Simulation summary

tetragonal NaMgSb (space group P4/nmm, No. 129), (001) facet, 7.6 Å thick layer
functional: SevenNet-l3i5 (machine-learned potential)
surface energy: 0.16 J/m2

orthorhombic La<sub>3</sub>Ni<sub>2</sub>Si<sub>3</sub> (space group Cmcm, No. 63), (001) facet, 7.6 Å thick layer
functional: LDA
remark: doubtful: it includes the strain energy of another functional's geometry
surface energy: 1.47 J/m2

monoclinic Na<sub>4</sub>GaI<sub>5</sub> (space group C2/m, No. 12), (100) facet, 19.7 Å thick layer
functional: HISS
remark: doubtful: it includes the strain energy of another functional's geometry
surface energy: 0.27 J/m2

orthorhombic NbNi<sub>4</sub> (space group Imma, No. 74), (100) facet, 7.6 Å thick layer
functional: HSE06
remark: doubtful: it includes the strain energy of another functional's geometry
surface energy: 2.40 J/m2

trigonal Ir<sub>2</sub>CoAl (space group P3m1, No. 156), (11-20) facet, 5.4 Å thick layer
functional: MACE-MPA-0 (machine-learned potential)
surface energy: 2.19 J/m2

tetragonal V<sub>2</sub>MoO<sub>6</sub> (space group P4<sub>2</sub>/mnm, No. 136), (100) facet, 9.3 Å thick layer
functional: r²SCAN
remark: doubtful: it includes the strain energy of another functional's geometry
surface energy: 0.71 J/m2

MgZn3O4 (space group P21/m), (010) surface, 4.5 Å film
functional: rigid-ion Morse (force field)
surface energy: 2.00 J/m2

tetragonal La<sub>4</sub>YSe<sub>5</sub> (space group I4/mmm, No. 139), (110) facet, 8.9 Å thick layer
functional: r2SCAN+rVV10
surface energy: 0.68 J/m2